Computed values

At the DFT-PBEsol level, NbW2Mo4 (C2/m) (+0.8% [001] uniaxial strain) shows a density of states within about 0.2 eV of the Fermi level of 0.493 states/eV per atom and a uniaxial stress, positive in tension of 2.364 GPa. At the DFT (LDA) level, Mg2HfBiO6 (R3) (+2.4% biaxial strain in the (0001) plane, other dimensions held) shows a density of states within about 0.2 eV of the Fermi level of 0.478 states/eV per atom. According to DFT-r2SCAN, SrCu2GeSb2 (P-3m1) ((0001) in-plane biaxial strain of -2%) has a density of states within about 0.2 eV of the Fermi level of 0.100 states/eV per atom, an energy relative to the unstrained cell of 5.667 meV/atom and a mean in-plane stress, positive in tension of -1.855 GPa. At the GAM level, a sheet of Nb2S3Te shows a density of states within about 0.2 eV of the Fermi level of 0.783 states/eV per atom. At the DFT-PBEsol level, Lu3Ru2Al (P4/mmm) ((001) in-plane biaxial strain of -3.6%, no out-of-plane cell relaxation) shows a density of states within about 0.2 eV of the Fermi level of 0.509 states/eV per atom, an energy relative to the unstrained cell of 46.33 meV/atom and a mean in-plane stress, positive in tension of -11.25 GPa. At the revTPSS level, Mg2SnHg2S5 (R3m) (under 12 GPa) shows a density of states within about 0.2 eV of the Fermi level of 0.139 states/eV per atom. According to DFT (LDA), NiAs-type NbS (uniaxial strain ∥ [1-100]: +3%, transverse dimensions constant) has a density of states within about 0.2 eV of the Fermi level of 0.696 states/eV per atom and a mean Fermi velocity of 4.999 10⁵ m/s. According to DFT-r2SCAN, HfTa4CN4 (R3m) has a density of states within about 0.2 eV of the Fermi level of 0.329 states/eV per atom.